Computed values

monoclinic yttrium molybdate (#15); DFT (r2SCAN); crystallographic density Dx: 4.80 g/cm³; energy above the convex hull of competing phases: -16 meV per atom; cohesive energy of the solid: 6.21 eV atom⁻¹; vs measured: Y2Mo3O12 (tetragonal, P-421m): density 4.79 g/cm³